{"formula": "amorphous SiO2 with 4.1 OH per nm²", "case": "reaction O-H* + HfCpCl3 → O-Hf(C5H5)Cl2* + HCl (HfCpCl3 = trichloro(cyclopentadienyl)hafnium) at a full inhibitor layer of acetic acid (bound by AcOH + OH* → C2H3O2* + H2O; 3.4 per nm²), less one molecule per cell,, 1.45 nm² cell, gas at 10 Pa", "xc": "transition-state theory on optB88-vdW//r2SCAN+rVV10", "remark": "not checked against measurements; one patch of a glass that a learned potential made; the slab has a lower form; with estimated vibrations", "base-10 logarithm of the per-site net rate in s⁻¹ at 150 °C, assuming no competing reactions": 4.0, "base-10 logarithm of the per-site net rate in s⁻¹ at 250 °C, assuming no competing reactions": 3.4, "base-10 logarithm of the per-site net rate in s⁻¹ at 350 °C, assuming no competing reactions": 2.8}